According to HSE06, In- and Ta-codoped o-ZrO2 (Pca2₁), In at 12.5% and Ta at 12.5% of the cation sublattice (stress-free, one quasi-random Zr24In4Ta4O64 cell) has a mean static permittivity (at fixed strain) of 25.6, a static permittivity along the long axis a (at fixed strain) of 21.0, a static permittivity along b (at fixed strain) of 28.1 and a static permittivity along the polar axis c (at fixed strain) of 27.6.
At the RPBE//rev-vdW-DF2 level, a (111) slab of ScSi [Cmcm, no. 63] (outer planes as cut: Sc/Sc/Si/Si at depths of 0.0/0.6/0.7/2.5 Å, axes: 4.0 × 9.9 × 3.7 Å) (remark: not checked against measurements) shows a surface energy (at mid-range chemical potentials) of 1.88 J/m².
At the CCSD(T)//ωB97X-D3(BJ) level, Cl⁺ fragment ion production via e⁻ + TaF4Cl → TaF4 + Cl⁺ + 2e⁻ in the gas phase (remark: not checked against measurements) shows a thermochemical threshold energy at 0 K of 17.15 eV.
According to ωB97X-D3(BJ), the gas-phase ligand-exchange TS for HfF4 + SiH2Cl2 → HfHF3 + SiHCl2F (singlet path, step 2 of 2) has a Hf-F distance (bond that the reaction breaks) of 2.41 Å, a Hf-F Mayer bond order (bond that the reaction breaks) of 0.17, a Si-H distance (bond that the reaction breaks) of 2.35 Å, a Si-H Mayer bond order (bond that the reaction breaks) of 0.11, a Hf-H distance (bond that the reaction forms) of 1.88 Å and a Hf-H Mayer bond order (bond that the reaction forms) of 0.84.